formula, symmetry, case, theory, remark, ionization potential (IP) [eV]
KScSeTe, R3m, "(11-20) facet, thickness t = 4.1 Å", DFT-HSE06, -, 5.52
GdInO3, Pnma, "(001) facet, thickness t = 8.3 Å", DFT-PBEsol, -, 5.85
SnPS3, R-3, "2D sheet, N = 2 layers", DFT (LDA), -, 5.94
Lu2TlF7, Cmmm, "(100) facet, thickness t = 6.9 Å", HISS, -, 9.30
Rb2CaCl2I2, I4/mmm, "(100) facet, thickness t = 13.3 Å", DFT-HSE06, -, 6.10
InGaSSe2, R3m, "2D sheet, 1L", r²SCAN+rVV10, doubtful, 4.94
Ga3As2Sb, Cmc2_1, "(110) facet, thickness t = 4.0 Å", HISS+SOC, -, 5.97
CsPbBiCl6, P312, "(11-20) facet, thickness t = 7.3 Å", DFT-HSE06, -, 7.43
BaAs3, P2_1/c, "(010) facet, thickness t = 7.8 Å", DFT-HSE06, -, 4.00
Ti2NbVO8, Imm2, "(010) facet, thickness t = 9.8 Å", DFT-HSE06, -, 6.25
ordered Hg0.5Zn0.5Te, I-42d, "(110) facet, thickness t = 11.1 Å", HSE12s, -, 5.54
NaH3O2, Pbca, "sheet, 1 layer", r²SCAN+D3(BJ)-ATM, -, 5.97
NaSrBi, -, "(10-10)-cut slab, ~7 Å thick, indexed on the ordered crystal's axes", DFT-PBEsol, -, 3.16
ordered GaSe0.5S0.5, R3m, "2D sheet, N = 2 layers", r²SCAN+D3(BJ), doubtful, 6.11
K2MgGeSe4, -, "(100)-cut slab, ca. 12 Å thick, in the ordered crystal's own setting, outermost Se sites occupied by Te", DFT-r2SCAN, -, 5.94
LiRhS2, P-3m1, "(10-10) surface, 6.2 Å film", SCAN, -, 5.87